Calculated properties

According to DFT (r2SCAN), ReVO6 (P1, no. 1) has a formation energy of -1.98 eV per atom.

According to DFT (r2SCAN), chalcopyrite BeCN2 has a density of 3.34 g/cm³, an energy above competing phases of 69 meV/atom and a cohesive energy of 5.71 eV/atom.

According to DFT (r2SCAN), CdCaB2O5 (Pc, no. 7) has a volume of 11.5 Å³ per atom.

According to r²SCANh, Na4SiS4 (P-421c, no. 114) has a magnetic moment of 0.00 μB per atom.

At the DFT (r2SCAN) level, SnRh3 (I4/mmm, no. 139) shows a density of 11.77 g/cm³, an energy above competing phases of -9 meV/atom, a cohesive energy of 5.18 eV/atom and a states at Fermi level of 0.64 per eV per atom.

At the hybrid DFT (HSE06) level, Ta4O7Cl5 (Pmmm) shows a theoretical least direct gap of 1.83 eV.

According to DFT-PBEsol, NiKSe (P63/mmc, no. 194) has a formation energy of -0.54 eV per atom.

According to DFT (r2SCAN), Cr2MnNiO6 (R3, no. 146) has a density of 5.47 g/cm³, an energy above competing phases of 14 meV/atom and a cohesive energy of 5.27 eV/atom.